{"compound": "monoclinic ordered GaSb0.75As0.25", "space_group": "Cm, no. 8", "method": "DFT-PBE", "shortest distance from Sb to its first shell of neighbours [Å]": 2.641, "longest distance from Sb to its first shell of neighbours [Å]": 2.704}
{"compound": "monoclinic Ga4Al2Sb2PN3", "space_group": "Pm, no. 6", "method": "DFT-PBEsol", "shortest distance from Sb to its first shell of neighbours [Å]": 2.553, "longest distance from Sb to its first shell of neighbours [Å]": 2.759}
{"compound": "β-Sb2Te3", "method": "PBE+D3(BJ)", "shortest distance from Sb to its first shell of neighbours [Å]": 2.883, "longest distance from Sb to its first shell of neighbours [Å]": 3.293}
{"compound": "monoclinic Bi3Sb", "space_group": "Pm, no. 6", "method": "DFT-PBEsol", "shortest distance from Sb to its first shell of neighbours [Å]": 2.998, "longest distance from Sb to its first shell of neighbours [Å]": 3.003}